r²SCAN gives orthorhombic Al₄NP₃ [Amm2] an atomic volume of 17.5 Å3/atom.
SOGGA gives Mo2WRuCN [C2] an atomic volume of 11.7 Å3/atom.
r2SCAN+D3(BJ) gives CH4 [C2/c] an atomic volume of 8.8 Å3/atom.
r²SCAN gives K2SnH6 [P-3m1] an atomic volume of 14.3 Å3/atom.
EAM (force field) predicts that Ta3Ag2 [Fmmm] (remark: doubtful: it relaxed to a cell whose proportions differ from the given one's by over 8%) has an atomic volume of 18.3 Å3/atom.
HSE predicts that ZrTaRh2 [P4/mmm] has an atomic volume of 16.8 Å3/atom.
TM gives CdBeZn2S4 [P3m1] (remark: doubtful: the cell isn't fully relaxed) an atomic volume of 19.3 Å3/atom.
HSEsol predicts that hexagonal Cu₂Au₃Zr₃ [P-62m] has an atomic volume of 17.6 Å3/atom.